DFT results

crystal	symmetry	method	density of states within about 0.4 eV of the Fermi level [states/eV per atom]
TaSc8	I4/mmm	DFT (PBEsol)	1.481
Sr2Pt3AuSi4	P-4m2	DFT (PBEsol)	0.425